Simulation summary

## tetragonal PtPdNi2Si2 (P4mm), neutral antisite Si on the Pt sublattice, 24-atom supercell, elemental reference states
LAK results
remark: doubtful: it includes the strain energy of another functional's geometry
formation enthalpy: 3.13 eV

## tetragonal Sc2Pt11AuIn2 (I4/mmm)
vdW-DF2 results
average volume per atom: 18.2 Å³/atom

## monoclinic RhAu3Cu4 (C2/m), (100) face, 4.0 Å thick film
HSE06 results
calculated band gap Eg: 0.00 eV

## orthorhombic YCoGe2 (Cmcm), (001) face, 4.1 Å thick film
HSE06 results
remark: doubtful: it includes the strain energy of another functional's geometry
surface energy: 1.33 J m⁻²